rSCAN predicts that an atomically thin sheet of InSbSeTe2 (remark: doubtful) has an ionization energy of 4.9 eV. HSEsol gives an atomically thin sheet of Bi2SeTe2 (remark: doubtful) an ionization energy of 5.9 eV. DFT-PBE predicts that an atomically thin sheet of Hf3ZrSe8 (+6% uniaxial strain along a shortest lattice vector, other dimensions held) has an ionization energy of 5.7 eV. HSE03 predicts that an atomically thin sheet of ZrSSe (on the lattice of SnSSe) has an ionization energy of 6.4 eV. AM05 predicts that an atomically thin sheet of InGaSeTe (-1.2% biaxial strain in its plane) (remark: doubtful) has an ionization energy of 4.8 eV. DFT-PBE predicts that an atomically thin sheet of WMoS4 (-0.75% uniaxial strain in its plane, at right angles to a shortest lattice vector) has an ionization energy of 5.8 eV. LAK gives a sheet of PbSe an ionization energy of 4.8 eV. DFT-PBE gives an atomically thin sheet of WSe2 (+1% biaxial strain in its plane) an ionization energy of 5.1 eV. DFT-PBEsol gives a sheet of P2Se3 (+2% uniaxial strain in its plane, at right angles to a shortest lattice vector, other dimensions held) an ionization energy of 5.5 eV. DFT-PBEsol predicts that an atomically thin sheet of WSSe (+1.5% biaxial strain in its plane) (remark: doubtful) has an ionization energy of 5.8 eV. PW91 gives an atomically thin sheet of GaTe an ionization energy of 5.4 eV. HSE06@PBE predicts that an atomically thin sheet of In3GaSe3S (-1.2% biaxial strain in its plane) (remark: doubtful) has an ionization energy of 6.4 eV. DFT-r2SCAN gives a sheet of TiSn2S3Se3 (+1% uniaxial strain along a shortest lattice vector) (remark: doubtful) an ionization energy of 6.4 eV. PW91 predicts that an atomically thin sheet of TiSnS4 has an ionization energy of 6.5 eV. DFT-r2SCAN predicts that an atomically thin sheet of Bi3SbTe6 has an ionization energy of 5.4 eV. TPSS predicts that an atomically thin sheet of Ge2Sb2S5 has an ionization energy of 5.6 eV. HSE06@PBE predicts that an atomically thin sheet of Bi2Se2Te (+1.5% biaxial strain in its plane) has an ionization energy of 6.3 eV. DFT-PBE predicts that an atomically thin sheet of HfSe2 (on the lattice of HfS2) has an ionization energy of 5.2 eV. DFT-PBE predicts that an atomically thin sheet of SbScSe2Te (remark: doubtful) has an ionization energy of 4.8 eV. PBE+D3 gives a sheet of BiSbTe3 (+0.75% biaxial strain in its plane) an ionization energy of 4.4 eV. DFT-r2SCAN predicts that an atomically thin sheet of HfZrSe4 has an ionization energy of 6.0 eV. RPBE gives an atomically thin sheet of WSTe (remark: doubtful) an ionization energy of 3.7 eV. DFT (LDA) predicts that an atomically thin sheet of In2TeSe (+3% biaxial strain in its plane) (remark: doubtful) has an ionization energy of 5.9 eV. HSE06@PBE gives a sheet of In2GaTe3 an ionization energy of 5.7 eV. DFT-r2SCAN gives an atomically thin sheet of ZnIn2S4 (remark: doubtful) an ionization energy of 4.2 eV. LAK gives an atomically thin sheet of GeBi2STe3 (+1.5% uniaxial strain in its plane, at right angles to a shortest lattice vector) (remark: doubtful) an ionization energy of 5.3 eV. HSEsol gives a sheet of SnGeSe4 (+2.4% biaxial strain in its plane) an ionization energy of 6.5 eV. PBE0@PBE gives an atomically thin sheet of BaBi2Te4 an ionization energy of 6.4 eV. PBE+U gives an atomically thin sheet of MnBi2Te4 (+0.8% biaxial strain in its plane) an ionization energy of 4.9 eV. DFT-PBE gives an atomically thin sheet of BiSb5Se3Te6 an ionization energy of 5.0 eV. DFT-HSE06 gives a sheet of Ga2SeS (remark: doubtful) an ionization energy of 6.7 eV. DFT-r2SCAN gives an atomically thin sheet of GeP (+0.5% biaxial strain in its plane) an ionization energy of 5.9 eV.